Calculated properties

Calculations on triclinic C₂₆H₂₀MnN₁₀O₄S₂ (space group P1̄, No. 2) with r2SCAN+rVV10 yield a mean Bader effective charge QB of Mn of 1.58 e, a mean Bader effective charge QB of C of 0.38 e, a mean Bader effective charge QB of O of -1.22 e, a mean Bader effective charge QB of N of -1.12 e, a mean Bader effective charge QB of H of 0.21 e and a mean Bader effective charge QB of S of 0.19 e.

With r2SCAN, we obtain for monoclinic Ca₃Rh₂Ga₄ (space group C2/m, No. 12) a mean Bader effective charge QB of Ca of 1.37 e, a mean Bader effective charge QB of Rh of -1.38 e and a mean Bader effective charge QB of Ga of -0.34 e.

With r2SCAN, we obtain for orthorhombic Ti₆Ru₅Ga (space group Immm, No. 71) a mean Bader effective charge QB of Ti of 1.41 e, a mean Bader effective charge QB of Ru of -1.54 e and a mean Bader effective charge QB of Ga of -0.77 e.

Calculations on Zr2CrNiIr2Al2 (space group P-4m2) with r2SCAN yield a mean Bader effective charge QB of Zr of 1.58 e, a mean Bader effective charge QB of Cr of 0.24 e, a mean Bader effective charge QB of Ni of -0.62 e, a mean Bader effective charge QB of Ir of -2.87 e and a mean Bader effective charge QB of Al of 1.48 e.

With r2SCAN+rVV10, we obtain for monoclinic KTl₃U₂S₆ (space group C2/m, No. 12) a mean Bader effective charge QB of K of 0.80 e, a mean Bader effective charge QB of Tl of 0.60 e, a mean Bader effective charge QB of U of 2.08 e and a mean Bader effective charge QB of S of -1.13 e.

With r2SCAN+rVV10, we obtain for triclinic C₁₆H₁₇N₃O₃ (space group P1̄, No. 2) a mean Bader effective charge QB of C of 0.10 e, a mean Bader effective charge QB of H of 0.07 e, a mean Bader effective charge QB of O of -0.82 e and a mean Bader effective charge QB of N of -0.12 e.

With r2SCAN+rVV10, we obtain for rhombohedral Sr₃Ca₃SnS₈ (space group R3̄m, No. 166) a mean Bader effective charge QB of Sr of 1.52 e, a mean Bader effective charge QB of Ca of 1.53 e, a mean Bader effective charge QB of Sn of 1.69 e and a mean Bader effective charge QB of S of -1.36 e.

Calculations on orthorhombic La₂Ag₄In₅ (space group Immm, No. 71) with r2SCAN yield a mean Bader effective charge QB of La of 1.44 e, a mean Bader effective charge QB of Ag of -0.54 e and a mean Bader effective charge QB of In of -0.14 e.

With r2SCAN+rVV10, we obtain for orthorhombic C₈H₅NOS₂ (space group Pna2₁, No. 33) a mean Bader effective charge QB of C of 0.19 e, a mean Bader effective charge QB of H of 0.10 e, a mean Bader effective charge QB of O of -1.20 e, a mean Bader effective charge QB of N of -1.30 e and a mean Bader effective charge QB of S of 0.25 e.

With r2SCAN, we obtain for tetragonal Hf₂Ni₂Pd₂InAl (space group P4̄m2, No. 115) a mean Bader effective charge QB of Hf of 1.66 e, a mean Bader effective charge QB of Ni of -0.92 e, a mean Bader effective charge QB of Pd of -1.46 e, a mean Bader effective charge QB of In of 0.12 e and a mean Bader effective charge QB of Al of 1.32 e.

Calculations on Zr2Ni3 (space group Fdd2) with r2SCAN yield a mean Bader effective charge QB of Zr of 1.45 e and a mean Bader effective charge QB of Ni of -0.97 e.

Calculations on tetragonal PbPdF₄ (space group I4/mcm, No. 140) with r2SCAN yield a mean Bader effective charge QB of Pb of 1.67 e, a mean Bader effective charge QB of Pd of 1.15 e and a mean Bader effective charge QB of F of -0.70 e.

Calculations on rhombohedral BiBO₃ (space group R3m, No. 160) with r2SCAN yield a mean Bader effective charge QB of Bi of 2.06 e, a mean Bader effective charge QB of B of 2.42 e and a mean Bader effective charge QB of O of -1.49 e.

With r2SCAN, we obtain for hexagonal CaSO₄ (space group P6₄22, No. 181) a mean Bader effective charge QB of Ca of 1.70 e, a mean Bader effective charge QB of S of 4.10 e and a mean Bader effective charge QB of O of -1.45 e.

Calculations on monoclinic RbAlTi₃O₈ (space group Cm, No. 8) with r2SCAN yield a mean Bader effective charge QB of Rb of 0.88 e, a mean Bader effective charge QB of Al of 2.59 e, a mean Bader effective charge QB of Ti of 2.35 e and a mean Bader effective charge QB of O of -1.31 e.

With r2SCAN, we obtain for TiZnAl (space group P-6m2) a mean Bader effective charge QB of Ti of 1.08 e, a mean Bader effective charge QB of Zn of -1.53 e and a mean Bader effective charge QB of Al of 0.45 e.

Calculations on rhombohedral Ti₂BiS (space group R3m, No. 160) with r2SCAN yield a mean Bader effective charge QB of Ti of 1.34 e, a mean Bader effective charge QB of Bi of -0.94 e and a mean Bader effective charge QB of S of -1.74 e.

With r2SCAN, we obtain for tetragonal Ba₂SrIn (space group I4̄, No. 82) a mean Bader effective charge QB of Ba of 0.80 e, a mean Bader effective charge QB of Sr of 0.84 e and a mean Bader effective charge QB of In of -2.44 e.

Calculations on cubic Zr₆Zn₂₃As (space group Fm3̄m, No. 225) with r2SCAN yield a mean Bader effective charge QB of Zr of 1.44 e, a mean Bader effective charge QB of Zn of -0.30 e and a mean Bader effective charge QB of As of -1.76 e.

With r2SCAN, we obtain for cubic VCr₂Fe (space group F4̄3m, No. 216) a mean Bader effective charge QB of V of 0.63 e, a mean Bader effective charge QB of Cr of -0.03 e and a mean Bader effective charge QB of Fe of -0.57 e.

Calculations on rhombohedral Rb₂TlScF₆ (space group R3̄, No. 148) with r2SCAN yield a mean Bader effective charge QB of Rb of 0.91 e, a mean Bader effective charge QB of Tl of 0.88 e, a mean Bader effective charge QB of Sc of 2.23 e and a mean Bader effective charge QB of F of -0.82 e.

Calculations on monoclinic LiTlY₂Cl₈ (space group P2/m, No. 10) with r2SCAN+rVV10 yield a mean Bader effective charge QB of Li of 0.93 e, a mean Bader effective charge QB of Tl of 0.75 e, a mean Bader effective charge QB of Y of 2.19 e and a mean Bader effective charge QB of Cl of -0.76 e.

Calculations on trigonal BaYb₂Sb₂ (space group P3̄m1, No. 164) with r2SCAN+rVV10 yield a mean Bader effective charge QB of Ba of 1.32 e, a mean Bader effective charge QB of Yb of 1.30 e and a mean Bader effective charge QB of Sb of -1.96 e.

Calculations on cubic KNpB₁₂ (space group Fm3̄m, No. 225) with r2SCAN yield a mean Bader effective charge QB of K of 0.78 e, a mean Bader effective charge QB of Np of 1.97 e and a mean Bader effective charge QB of B of -0.23 e.

With r2SCAN, we obtain for tetragonal YRuPdSi₂ (space group I4̄m2, No. 119) a mean Bader effective charge QB of Y of 1.76 e, a mean Bader effective charge QB of Ru of -0.95 e, a mean Bader effective charge QB of Pd of -0.96 e and a mean Bader effective charge QB of Si of 0.07 e.

Calculations on tetragonal Zr₂Rh₅InB₂ (space group P4/mbm, No. 127) with r2SCAN yield a mean Bader effective charge QB of Zr of 1.76 e, a mean Bader effective charge QB of Rh of -0.73 e, a mean Bader effective charge QB of In of 0.47 e and a mean Bader effective charge QB of B of -0.19 e.

With r2SCAN, we obtain for orthorhombic Ca₃Ni₂Ge₇ (space group Cmmm, No. 65) a mean Bader effective charge QB of Ca of 1.37 e, a mean Bader effective charge QB of Ni of -0.47 e and a mean Bader effective charge QB of Ge of -0.45 e.

With r2SCAN, we obtain for monoclinic CaCo₃P₂ (space group C2/m, No. 12) a mean Bader effective charge QB of Ca of 1.37 e, a mean Bader effective charge QB of Co of 0.06 e and a mean Bader effective charge QB of P of -0.78 e.

With r2SCAN, we obtain for tetragonal La₂ScPd₄Sb₃ (space group P4̄m2, No. 115) a mean Bader effective charge QB of La of 1.56 e, a mean Bader effective charge QB of Sc of 1.51 e, a mean Bader effective charge QB of Pd of -0.89 e and a mean Bader effective charge QB of Sb of -0.35 e.

Calculations on Sr2AgHg (space group Amm2) with r2SCAN yield a mean Bader effective charge QB of Sr of 1.30 e, a mean Bader effective charge QB of Ag of -1.23 e and a mean Bader effective charge QB of Hg of -1.36 e.

Calculations on trigonal SrV₂F₆ (space group P3̄1m, No. 162) with r2SCAN+U yield a mean Bader effective charge QB of Sr of 1.75 e, a mean Bader effective charge QB of V of 1.61 e and a mean Bader effective charge QB of F of -0.83 e.

With r2SCAN, we obtain for rhombohedral Sc₃Cu₇Zn₂ (space group R3̄m, No. 166) a mean Bader effective charge QB of Sc of 1.55 e, a mean Bader effective charge QB of Cu of -0.61 e and a mean Bader effective charge QB of Zn of -0.21 e.